[transition-state theory on optB88-vdW//r2SCAN+rVV10] amorphous Si3N4 with 4.3 NH2 and 4.3 NH per 100 Å² of surface, reaction [C2H3O2]* + Ru(C6H6)(chd) → [C2H3O2]Ru(C6H6)* + chd (Ru(C6H6)(chd) = (benzene)(1,3-cyclohexadiene)ruthenium) at a full inhibitor layer of acetic acid (bound by AcOH + NH2* → C2H3O2* + NH3; 4.3 per nm²), 1.16 nm² supercell, gas pressure 10 Pa (remark: not checked against measurements; from a constrained structure, not a true saddle; its edge-sharing tetrahedra may be unusually reactive; one patch of a glass that a learned potential made; the slab has a lower form; the true top may be higher; with estimated vibrations): lg(r_net / s⁻¹) per site, competing pathways excluded, T = 150 °C = -28.9, lg(r_net / s⁻¹) per site, competing pathways excluded, T = 250 °C = -23.5, lg(r_net / s⁻¹) per site, competing pathways excluded, T = 350 °C = -19.9
[transition-state theory on ωB97M-V//r2SCAN+rVV10] amorphous SiO2 surface bearing 4.1 OH groups per nm², reaction O-[C3H9Si]* + SiH(NMe2)3 → O-SiH(NMe2)2* + [C3H9Si]NMe2 (SiH(NMe2)3 = tris(dimethylamino)silane) at a full inhibitor layer of (dimethylamino)trimethylsilane (bound by SiMe3(NMe2) + H* → SiC3H9* + C2H7N; 2.8 per nm²), less one molecule per cell,, 1.45 nm² supercell, gas pressure 10 Pa (remark: not checked against measurements; one patch of a glass that a learned potential made; the slab has a lower form; with estimated vibrations): lg(r_net / s⁻¹) per site, competing pathways excluded, T = 150 °C = -21.3, lg(r_net / s⁻¹) per site, competing pathways excluded, T = 250 °C = -17.8, lg(r_net / s⁻¹) per site, competing pathways excluded, T = 350 °C = -15.4
[transition-state theory on r2SCAN+rVV10] amorphous TiO2 with 4.1 OH per nm², reaction Ru(tmm)(CO)3 → Ru(tmm)(CO)2* + CO (Ru(tmm)(CO)3 = tricarbonyl(trimethylenemethane)ruthenium) at a full inhibitor layer of ethanol (bound by EtOH + OH* → C2H5O* + H2O; 4.1 per nm²), less one molecule per cell,, 1.46 nm² cell, gas at 10 Pa (remark: not checked against measurements; an unconfirmed saddle; one patch of a glass that a learned potential made; with estimated vibrations): lg(r_net / s⁻¹) per site, competing pathways excluded, T = 150 °C = -14.6, lg(r_net / s⁻¹) per site, competing pathways excluded, T = 250 °C = -12.0, lg(r_net / s⁻¹) per site, competing pathways excluded, T = 350 °C = -10.2
[transition-state theory on rev-vdW-DF2//r2SCAN+rVV10] pristine Ru(0001), reaction Ru(EtCp)2 → C14H17Ru* + H* (by C-H scission; Ru(EtCp)2 = bis(ethylcyclopentadienyl)ruthenium) at a full inhibitor layer of thiophene (bound by thiophene → C4H4S*; 2.5 per nm²), 1.57 nm² supercell, gas pressure 10 Pa (remark: not checked against measurements; assumes that the H is carried off; with estimated vibrations): lg(r_net / s⁻¹) per site, competing pathways excluded, T = 150 °C = -0.9, lg(r_net / s⁻¹) per site, competing pathways excluded, T = 250 °C = -1.1, lg(r_net / s⁻¹) per site, competing pathways excluded, T = 350 °C = -1.2
[transition-state theory on optB88-vdW//r2SCAN+rVV10] bare W(110), reaction Ru(EtCp)2 → C14H17Ru* + H* (by C-H scission; Ru(EtCp)2 = bis(ethylcyclopentadienyl)ruthenium) at a full inhibitor layer of bis(dimethylamino)dimethylsilane (bound by SiMe2(NMe2)2 → SiC4H12N* + C2H6N*; 1.3 per nm²), less one molecule per cell,, 1.48 nm² cell, gas at 10 Pa (remark: not checked against measurements; assumes that the H is carried off; with estimated vibrations): lg(r_net / s⁻¹) per site, competing pathways excluded, T = 150 °C = 4.1, lg(r_net / s⁻¹) per site, competing pathways excluded, T = 250 °C = 4.1, lg(r_net / s⁻¹) per site, competing pathways excluded, T = 350 °C = 4.1
[transition-state theory on rev-vdW-DF2//r2SCAN+rVV10] pristine Mo(110), reaction [C4H7O]* + Mo(CO)6 → [C4H7O]Mo(CO)5* + CO at a full inhibitor layer of butanal (bound by butanal → C4H7O* + ½ H2; 5.9 per nm²), less one molecule per cell,, 1.54 nm² supercell, gas pressure 10 Pa (remark: not checked against measurements; a higher saddle may lie on the way; an unconfirmed saddle; the separated products may be too high; with estimated vibrations): lg(r_net / s⁻¹) per site, competing pathways excluded, T = 150 °C = -31.3, lg(r_net / s⁻¹) per site, competing pathways excluded, T = 250 °C = -26.0, lg(r_net / s⁻¹) per site, competing pathways excluded, T = 350 °C = -22.4
[transition-state theory on optB88-vdW//r2SCAN+rVV10] amorphous HfO2 surface bearing 6.7 OH groups per nm², reaction O-[C5H13O2Si]* + Hf(NMe2)4 → O-Hf(NMe2)3* + [C5H13O2Si]NMe2* (Hf(NMe2)4 = tetrakis(dimethylamido)hafnium) at a full inhibitor layer of trimethoxy(propyl)silane (bound by Si(nPr)(OMe)3 + H* → SiC5H13O2* + CH4O; 2.5 per nm²), less one molecule per cell,, 1.19 nm² supercell, gas pressure 10 Pa (remark: not checked against measurements; a by-product's leaving isn't counted; from a constrained structure, not a true saddle; one patch of a glass that a learned potential made; other bonds change too; the product can fall back, so it assumes a further step that takes 1 s; the true top may be higher; with estimated vibrations): lg(r_net / s⁻¹) per site, competing pathways excluded, T = 150 °C = -16.3, lg(r_net / s⁻¹) per site, competing pathways excluded, T = 250 °C = -17.2, lg(r_net / s⁻¹) per site, competing pathways excluded, T = 350 °C = -17.7
[transition-state theory on optB88-vdW//r2SCAN+rVV10] pristine Co(0001), reaction MoO2Cl2 → MoOCl2* + O* at a full inhibitor layer of acetylacetone (enol) (bound by Hacac → C5H7O2* + ½ H2; 2.7 per nm²), 1.47 nm² supercell, gas pressure 10 Pa (remark: not checked against measurements; from a constrained structure, not a true saddle; the adsorbed precursor is ionized, so this holds only at about one per cell; the inhibitors move aside, over an unknown barrier; the product can fall back, so it assumes a further step that takes 1 s; the top may be a constrained point on the way into the layer; with estimated vibrations): lg(r_net / s⁻¹) per site, competing pathways excluded, T = 250 °C = -5.8, lg(r_net / s⁻¹) per site, competing pathways excluded, T = 400 °C = -7.5, lg(r_net / s⁻¹) per site, competing pathways excluded, T = 550 °C = -8.5